Zr6NS (R32); DFT-r2SCAN; minimum Zr–N interatomic distance: 2.25 Å; minimum Zr–S interatomic distance: 2.47 Å
orthorhombic BaInGa2Ge (barium indium gallium germanide) (Imm2, #44); DFT-r2SCAN; minimum Ga–Ge interatomic distance: 2.56 Å; closest Ga–Ga contact distance: 2.72 Å; minimum In–Ga interatomic distance: 2.77 Å; minimum Ba–Ga interatomic distance: 3.49 Å
monoclinic potassium hexaiodorhenate (P2_1/c, #14); r²SCAN+rVV10; minimum Re–I interatomic distance: 2.73 Å; minimum K–I interatomic distance: 3.50 Å
orthorhombic Li8La7Ge10 (lithium lanthanum germanide) (Cmmm, #65); DFT-r2SCAN; closest Ge–Ge contact distance: 2.51 Å; closest Li–Li contact distance: 2.63 Å; minimum Li–Ge interatomic distance: 2.64 Å; minimum La–Ge interatomic distance: 3.19 Å; minimum Li–La interatomic distance: 3.19 Å